Simulation summary

cubic La2Y2Rh3 [I2_13] was studied in r2SCAN meta-GGA, where its 11 component of the elastic stiffness tensor in Voigt notation equals 114 GPa, its 12 component of the elastic stiffness tensor in Voigt notation equals 43.0 GPa and its 44 component of the elastic stiffness tensor in Voigt notation equals 19.3 GPa.
tetragonal Zr4VGa3 [I4/mcm] was studied in r2SCAN meta-GGA, where its 11 component of the elastic stiffness tensor in Voigt notation equals 216 GPa, its 12 component of the elastic stiffness tensor in Voigt notation equals 81.4 GPa, its 13 component of the elastic stiffness tensor in Voigt notation equals 58.0 GPa, its 33 component of the elastic stiffness tensor in Voigt notation equals 192 GPa, its 44 component of the elastic stiffness tensor in Voigt notation equals 42.0 GPa and its 66 component of the elastic stiffness tensor in Voigt notation equals 89.7 GPa.